Simulation summary

At the SevenNet-0+D3(BJ) (machine-learned potential) level, Pb₂ZrSnO₆ (space group Cm) ((001)-plane biaxial strain: -1.2%) shows a volume per atom of 14.3 Å^3/atom.
At the GFN1-xTB (tight binding) level, NiTi₂S₂Se₂ (space group Cm) (remark: doubtful: it relaxed to a cell whose proportions differ from the given one's by over 8%) shows a D(E) averaged from about 0.2 eV below to about 0.2 eV above EF of 1.766 states/eV per atom, a GH of 24.01 GPa and a Young's modulus E in the Hill approximation of 63.74 GPa.
At the PBEsol level, Li₄PH (space group I4₁/a) shows an enthalpy of formation of -0.53 eV/atom.
At the PET-OMat-S (machine-learned potential) level, TaNbMo₂ (space group C2/m) (remark: without LO-TO splitting) shows a highest phonon wavenumber at q = 0 (without LO–TO splitting) of 236 cm-1.
At the PBE level, cubic BaTiO₃ (space group Pm-3m) shows a calculated band gap of 1.85 eV. Measurements on it find a band gap of 3.41 eV (thermal gap from high-temperature equilibrium conductivity (above 600 C), conductivity minimum vs PO2).
At the PBE level, Ta₂O₅ (space group Pmmn) (-1.5% uniaxial deformation along [001]) shows an effective mass of electrons of 0.42 m_0.
At the MACE-MPA-0 (machine-learned potential) level, Hf2W3N5 (space group R-3m) shows an enthalpy of formation of -0.71 eV/atom.
According to PBEsol, Li₂TaNbO₆ (space group Amm2) has a lattice constant a of 5.628 Å, a unit-cell parameter b of 6.562 Å, a c of 7.539 Å, a volumetric mass density of 4.577 g cm⁻³, a ⟨dNN⟩ of 1.897 Å and a distance from niobium to the closest atom in its first coordination shell of 1.776 Å.
At the rev-vdW-DF2 level, PbZnSSe (space group P6₃mc) (in the unit cell of PbCdSSe) shows a ⟨dNN⟩ of 2.603 Å and a mean distance between the zinc site and the 4 closest atoms of 2.500 Å.
According to SCAN, an atomically thin sheet of TiSSe (in the unit cell of MoSSe) has a calculated band gap of 0.34 eV.
According to PBE, RbTe₂O₆ (space group Fd-3m) has a calculated band gap of 0.00 eV.
At the PET-MAD-S 1.6 (machine-learned potential) level, Sn₂Ge₃Si₃ (space group Cm) (remark: without LO-TO splitting) shows a highest phonon wavenumber at q = 0 (without LO–TO splitting) of 446 cm-1.